First-principles data

[HSE06 hybrid DFT] cubic InP (No. 216), Ta_{i} center: distance from the Ta atom to its nearest neighbour, P (charge +1) = 2.36 Å